Computed values

## rhombohedral BaTiO3 in R3m, Mn on Ti's site
r2SCAN with HSE06 band edges results
remark: a further charge may be stable; this method missed its lab check
highest stable charge state: 3 e
lowest stable defect charge state: -2 e

## normal spinel MgAl<sub>2</sub>O<sub>4</sub>, P<sub>O</sub>
r2SCAN with HSE06 band edges results
remark: a further charge may be stable; this method missed its lab check
highest stable charge state: 3 e
lowest stable defect charge state: -1 e

## ordered PbZr<sub>0.5</sub>Ti<sub>0.5</sub>O<sub>3</sub> in R3m, No. 160, Ni<sub>Ti</sub>
DFT-HSE06 results
remark: a further charge may be stable; this method missed its lab check
highest stable charge state: 2 e

## ordered Mg<sub>0.5</sub>Zn<sub>0.5</sub>Se in P-4m2, No. 115, Fe<sub>Mg</sub>, an ordered alloy
DFT-HSE06 results
remark: this method missed its lab check
highest stable charge state: 1 e
lowest stable defect charge state: 0.00 e

## YAl3N4 in Cm, Ag on Y's site, an ordered alloy
r2SCAN with HSE06 band edges results
remark: a further charge may be stable
highest stable charge state: 2 e
lowest stable defect charge state: -2 e

## ordered Mg<sub>0.25</sub>Zn<sub>0.75</sub>Se in P-43m, No. 215, Ag<sub>Zn</sub>, an ordered alloy
r2SCAN with HSE06 band edges results
remark: a further charge may be stable; this method missed its lab check
highest stable charge state: 0.00 e
lowest stable defect charge state: -1 e

## ordered In<sub>0.5</sub>Al<sub>0.5</sub>P in P-4m2, No. 115, Ta<sub>Al</sub>
DFT-HSE06 results
highest stable charge state: 2 e

## tetragonal PbTiO<sub>3</sub>, Li<sub>i</sub>
DD-RSH-CAM results
remark: a lower state may be missing; this method missed its lab check
highest stable charge state: 1 e
lowest stable defect charge state: 0.00 e

## ordered Ga<sub>0.75</sub>Al<sub>0.25</sub>P in P-43m, No. 215, Ta<sub>Al</sub>, an ordered alloy
DD-RSH-CAM results
highest stable charge state: 2 e

## ordered GeSe<sub>0.25</sub>S<sub>0.75</sub> in P-1, No. 2, germanium-site vanadium, an ordered alloy, on the 2i site with 3 S neighbours at a mean 2.44 Å
r2SCAN+rVV10 with HSE06 band edges results
remark: a charge may not be stable; this method missed its lab check
highest stable charge state: 1 e
lowest stable defect charge state: 0.00 e

## ordered In<sub>0.125</sub>Al<sub>0.875</sub>N in Cm, No. 8, Mn<sub>In</sub>, an ordered alloy
r2SCAN with HSE06 band edges results
remark: this method missed its lab check
highest stable charge state: 2 e
lowest stable defect charge state: -1 e

## t-HfO<sub>2</sub>, Cd<sub>Hf</sub>
r2SCAN with HSE06 band edges results
remark: a further charge may be stable
highest stable charge state: 0.00 e
lowest stable defect charge state: -2 e

## Al7BN8 in Cm, Nb on B's site, an ordered alloy
r2SCAN with HSE06 band edges results
highest stable charge state: 2 e

## Dy2O3 in Ia-3, interstitial Pd
r2SCAN with HSE06 band edges results
remark: a further charge may be stable; a lower state may be missing
highest stable charge state: 4 e
lowest stable defect charge state: -2 e

## ordered In<sub>0.25</sub>Al<sub>0.75</sub>P in P-43m, No. 215, Ni<sub>In</sub>, an ordered alloy
r2SCAN with HSE06 band edges results
remark: a charge may not be stable; this method missed its lab check
highest stable charge state: 1 e
lowest stable defect charge state: -2 e

## zinc-blende CdTe, La<sub>Cd</sub>
r2SCAN+rVV10 with HSE06 band edges results
remark: this method missed its lab check
highest stable charge state: 1 e
lowest stable defect charge state: 0.00 e

## ferroelectric LiTaO3 in R3c, P on Ta's site
DD-RSH-CAM results
remark: the carriers may be the host's own; a charge may not be stable
highest stable charge state: 4 e

## 2H-MoTe<sub>2</sub>, Ti<sub>i</sub>
DFT-HSE06 results
remark: a lower state may be missing; a charge may not be stable; this method missed its lab check
highest stable charge state: 2 e
lowest stable defect charge state: -2 e

## HfSiO<sub>4</sub> in I4<sub>1</sub>/amd, No. 141, C<sub>Hf</sub>
DFT-HSE06 results
remark: a further charge may be stable; the carriers may be the host's own; a charge may not be stable
highest stable charge state: 4 e

## HfZrO4 in Cmmm, Sr on Hf's site
DFT-HSE06 results
remark: a further charge may be stable
highest stable charge state: 1 e
lowest stable defect charge state: -2 e

## galena (PbS) in Fm-3m, interstitial F
DD-RSH-CAM results
remark: a lower state may be missing; this method missed its lab check
highest stable charge state: 0.00 e
lowest stable defect charge state: -1 e

## cubic SrTiO3 in Pm-3m, Br on O's site
DD-RSH-CAM results
remark: a further charge may be stable; this method missed its lab check
highest stable charge state: 1 e
lowest stable defect charge state: 0.00 e

## ordered Ga<sub>0.25</sub>Al<sub>0.75</sub>P in P-43m, No. 215, B<sub>P</sub>, an ordered alloy
r2SCAN with HSE06 band edges results
remark: a charge may not be stable
highest stable charge state: 1 e

## ordered Mg<sub>0.75</sub>Cd<sub>0.25</sub>Te in P-43m, No. 215, N<sub>i</sub>, an ordered alloy
DD-RSH-CAM results
remark: a lower state may be missing; this method missed its lab check
highest stable charge state: 2 e
lowest stable defect charge state: -3 e

## zinc-blende ZnTe, Bi<sub>Te</sub>
DD-RSH-CAM results
remark: this method missed its lab check
highest stable charge state: 1 e
lowest stable defect charge state: -1 e

## ordered Ga<sub>0.125</sub>Al<sub>0.875</sub>N in Cm, No. 8, C<sub>N</sub>, an ordered alloy, on the 2a site with 3 Al + 1 Ga neighbours at a mean 1.91 Å
DFT-HSE06 results
remark: a charge may not be stable; not checked against measurements
highest stable charge state: 3 e

## luzonite Ga3AlAs4 in P-43m, Pt on Al's site, an ordered alloy
DFT-HSE06 results
highest stable charge state: 1 e
lowest stable defect charge state: -2 e

## zircon-type ZrSiO<sub>4</sub>, Mg<sub>i</sub>
DD-RSH-CAM results
remark: the carriers may be the host's own; a lower state may be missing; a further charge may be stable; this method missed its lab check
highest stable charge state: 2 e
lowest stable defect charge state: 0.00 e

## ordered Mg<sub>0.5</sub>Zn<sub>0.5</sub>O in Pmc2<sub>1</sub>, No. 26, W<sub>Zn</sub>, an ordered alloy
DD-RSH-CAM results
remark: a further charge may be stable
highest stable charge state: 4 e
lowest stable defect charge state: 0.00 e

## diamond-cubic Ge, Li<sub>Ge</sub>
DD-RSH-CAM results
remark: a further charge may be stable; this method missed its lab check
highest stable charge state: 0.00 e

## GaAlSb2 in P-4m2, interstitial Na, an ordered alloy
DFT-HSE06 results
remark: a lower state may be missing; this method missed its lab check
highest stable charge state: 1 e
lowest stable defect charge state: 0.00 e

## w-InN, Br<sub>N</sub>
r2SCAN with HSE06 band edges results
remark: a further charge may be stable; this method missed its lab check
highest stable charge state: 2 e
lowest stable defect charge state: 0.00 e